{"formula": "tetragonal Sr2Au4ZnSn3", "sg": "No. 115", "xc": "r²SCAN", "average Bader volume per Sr atom [Å³]": 20.1, "average Bader volume per Au atom [Å³]": 28.1, "average Bader volume per Zn atom [Å³]": 17.2, "average Bader volume per Sn atom [Å³]": 23.8}
{"formula": "tetragonal TlAgMgF6", "sg": "No. 102", "xc": "r²SCAN", "average Bader volume per Tl atom [Å³]": 15.4, "average Bader volume per Ag atom [Å³]": 19.2, "average Bader volume per Mg atom [Å³]": 4.6, "average Bader volume per F atom [Å³]": 15.1}
{"formula": "tetragonal Sr4ZnIn", "sg": "No. 123", "xc": "r²SCAN", "average Bader volume per Sr atom [Å³]": 30.3, "average Bader volume per Zn atom [Å³]": 56.5, "average Bader volume per In atom [Å³]": 57.4}
{"formula": "rhombohedral Ag6Zn7", "sg": "No. 166", "xc": "r²SCAN", "average Bader volume per Ag atom [Å³]": 18.0, "average Bader volume per Zn atom [Å³]": 13.2}
{"formula": "In7IrVO8", "sg": "F-43m", "xc": "r²SCAN", "average Bader volume per In atom [Å³]": 16.9, "average Bader volume per Ir atom [Å³]": 25.8, "average Bader volume per V atom [Å³]": 8.3, "average Bader volume per O atom [Å³]": 14.0}
{"formula": "orthorhombic U2PuO6", "sg": "No. 71", "xc": "r2SCAN+U", "average Bader volume per U atom [Å³]": 16.0, "average Bader volume per Pu atom [Å³]": 15.5, "average Bader volume per O atom [Å³]": 12.4}
{"formula": "tetragonal LaMnSi", "sg": "No. 129", "xc": "r²SCAN", "average Bader volume per La atom [Å³]": 26.4, "average Bader volume per Mn atom [Å³]": 14.1, "average Bader volume per Si atom [Å³]": 26.0}
{"formula": "YPt4Zn8", "sg": "I4/mmm", "xc": "r²SCAN", "average Bader volume per Y atom [Å³]": 15.5, "average Bader volume per Pt atom [Å³]": 20.6, "average Bader volume per Zn atom [Å³]": 13.4}
{"formula": "Ag3SbSe2S2", "sg": "C2", "xc": "r2SCAN+rVV10", "average Bader volume per Ag atom [Å³]": 21.4, "average Bader volume per Sb atom [Å³]": 20.9, "average Bader volume per Se atom [Å³]": 29.1, "average Bader volume per S atom [Å³]": 25.5}
{"formula": "hexagonal V4AuSnC2", "sg": "No. 187", "xc": "r²SCAN", "average Bader volume per V atom [Å³]": 9.4, "average Bader volume per Au atom [Å³]": 21.5, "average Bader volume per Sn atom [Å³]": 22.0, "average Bader volume per C atom [Å³]": 11.1}
{"formula": "tetragonal Ag8Zn", "sg": "No. 139", "xc": "r²SCAN", "average Bader volume per Ag atom [Å³]": 17.3, "average Bader volume per Zn atom [Å³]": 13.9}
{"formula": "hexagonal La2NiBeI", "sg": "No. 187", "xc": "r2SCAN+rVV10", "average Bader volume per La atom [Å³]": 25.5, "average Bader volume per Ni atom [Å³]": 25.4, "average Bader volume per Be atom [Å³]": 9.5, "average Bader volume per I atom [Å³]": 41.4}